Simulation summary

HISS gives Ti2Rh4SiGe (space group Cmmm) a volume per atom of 13.5 Å³/atom.